DFT results

At the r2SCAN+rVV10 level, a neutral Sn atom on Si's site in Br-covered Si(001)-2×1 (2.36 nm² cell) shows an average Sn–host bond length in the topmost atomic layer of 2.59 Å, an avg. Sn-host bond length (Sn in atomic layer 2) of 2.55 Å, a mean host–Sn bond length for substitutional Sn in the third atomic layer between the dimer rows of 2.54 Å, a mean Sn–host bond length at a layer-3 site under a dimer row of 2.54 Å, a ⟨d(Sn–host)⟩, layer 4, between dimer rows of 2.55 Å and a mean Sn–host bond length at a layer-4 site under a dimer row of 2.51 Å.